Within LAK with a full core hole on r2SCAN geometries, an O atom (of a hydroxyl; neighbours Zn at 1.97 Å (which has 4 O), In at 2.12 Å (6 O); H at 0.971 Å; 0.97 Å from the defect) at interstitial H (charge +1; as a hydroxyl; nearest metals Zn at 2.4 Å, In at 2.7 Å, Zn at 2.9 Å, Ga at 3.0 Å and Zn at 3.0 Å) in InGaZnO4 (amorphous, quench rate = 3 K/ps) (broadened by 1 eV, energy scale aligned to the experimental peak of ZnO) (remark: such values missed their lab check; a learned potential made the glass; includes a lasting rearrangement of the glass) is found to have a X-ray absorption onset E_onset at the O K edge (0.25 Mb criterion) of 533.43 eV, a center of gravity of the O K-edge absorption from 528 to 548 eV of 539.32 eV, an O K-edge NEXAFS peak position (1st of 3) of 535.7 eV, an E_peak (O K-edge XAS, 2nd of 3 peaks) of 539.1 eV and a photon energy at the 3rd of 3 O K-edge absorption maxima of 546.8 eV. Within r2SCAN ΔSCF on r2SCAN+rVV10 geometries, an O atom (in C7H12HfNO2; bonded to H, O and Hf; donating an H bond to O) of the adsorbed product of the step O-Hf(C5H5)(NMe2)2* + H2O2 → O-Hf(C5H5)(NMe2)(OOH)* + HNMe2 (earlier: HfCp(NMe2)3 binds at O-H and loses NMe2 as HNMe2) on low-cristobalite SiO2 (101) facet terminated by single silanols at 4.9/nm² (areal coverage of 0.61 per square nanometer) (remark: not checked against measurements; the product may have lower forms; less sure, as electrons probably drifted into a level that the hole pulls down) is found to have an O 1s binding energy shift relative to the O atom bonded to H and O in gas-phase H2O2 of -2.01 eV and a final-state (screening) part of the O 1s shift (relative to O bonded to H and O in gaseous H2O2) of -2.45 eV.